Simulation summary

interstitial hydrogen in amorphous indium gallium zinc oxide (In:Ga:Zn = 4:1:1), charge +1, as a hydroxyl whose O is bonded to In at 2.20 Å, In at 2.21 Å, In at 2.38 Å, with the next O 2.47 Å from H | DFT-r2SCAN (remark: a learned potential made the glass; this method's wavenumbers just missed their lab check) | ω(O-H), harmonic stretch: 3726 cm^-1 | d(O–H): 0.967 angstrom | Bader charge on H: 0.57 e
H interstitial defect in amorphous InGaZnO4, cooling rate = 3 K/ps, charge +1, as a hydroxyl whose O is bonded to In at 2.11 Å, In at 2.14 Å, with the next O 1.93 Å from H | DFT-r2SCAN (remark: a learned potential made the glass; this method's wavenumbers just missed their lab check) | ω(O-H), harmonic stretch: 3425 cm^-1 | d(O–H): 0.980 angstrom | Bader charge on H: 0.60 e